Within r2SCAN, a complex of a niobium substitutional on hafnium and the hydrogen interstitial in monoclinic HfO2 (P21/c, #14) (overall spin moment 1 μB when the defect charge is -1, 2 μB when it is -2, metastable arrangement when it is -1) (remark: the pair isn't bound at some charges) is found to have a configuration coordinate displacement ΔQ for the -1/-2 transition of 1.60 amu^½ Å and a largest shift in atomic position between the relaxed -1 and -2 charge states of 0.13 Å.

V_Ge near the HfO2/Ge(001) interface (at a depth of 1.8 Å in the Ge from interface 1, between its upper (001) surface and HfO2, site bound to 4 Ge) was studied in TASK (remark: one site in one model; a metastable level in HSE06; includes a wider rearrangement of the stack; not converged with the cell's size; the same calculation in HSE06 missed its lab check), where its thermodynamic charge-state transition energy (0/-1) from the top of the germanium valence band equals 0.02 eV and its thermodynamic charge-state transition energy (-1/-2) from the top of the germanium valence band equals 0.31 eV.